First-principles data

| compound | symmetry | case | theory | remark | result |
|---|---|---|---|---|---|
| WMoS2Se2 | - | nanosheet, biaxial strain ε∥ = +2.25% | PBEsol | - | electron affinity (EA) 4.20 eV |
| α-SnS | - | neutral H interstitial, in the sulfur-rich limit, using a cell of 32 atoms | LDA | doubtful: it includes the strain energy of another functional's geometry | E_f 0.67 eV |
| NbW3Te2S2Se4 | - | nanosheet | r2SCAN | - | mean nearest-neighbour distance 2.509 Å; thickness excluding van der Waals radii 3.802 Å; unit cell dimension a 6.753 Å; lattice parameter b 6.757 Å; average distance from S to its 3 nearest neighbors 2.417 Å; average distance from Te to its 3 nearest neighbors 2.752 Å |
| orthorhombic SnSi2C3 | Imm2 | nanosheet, 2-layer | LDA | doubtful | work function Φ 5.10 eV |